Simulation summary

crystal & case & method & O Bader charge q (ground state) [e] & O Bader charge variation ΔQ with respect to the perfect lattice [e] \\
\hline
α-quartz SiO2 & H_i–Hf_Si complex, charge +1, atom: O with 1 H at 1.00 Å, 1 Si at 1.71 Å and 1 Hf at 2.09 Å, 1.0 Å from the defect & r2SCAN & -1.46 & 0.16 \\